Simulation summary

Formula  Case  Theory  Remark  Isotropic In-115 hyperfine coupling of the atom with the most spin (charge state +1) [MHz]
model 2 of the a-SiO2/a-InGaZnO4 interface with a nearby oxygen vacancy  d = 0.5 Å from interface 1 into a-InGaZnO4, first shell 1 In / 1 Si / 1 Zn  hybrid DFT (HSE06)  one site in one model; this method missed its lab check  4678.3
O vacancy near the amorphous HfO2/amorphous In3GaZn2O8 interface  a-In3GaZn2O8 side, 2.8 Å from interface 2, local coordination 3 In + 1 Zn  hybrid DFT (HSE06)  one site in one model; this method missed its lab check  2528.9